Computed values

We ran DFT (LDA) on HgCu2GeS2Te2 (Fmm2, #42) and found that its density of states within about 0.2 eV of the Fermi energy is 0.086 states/eV per atom.
We ran evGW0@r²SCAN on Cs2AsTe3 (P21/c) and found that its calculated largest Eg near the Fermi energy is 2.095 eV and its calculated E_LUMO − E_HOMO is 2.095 eV.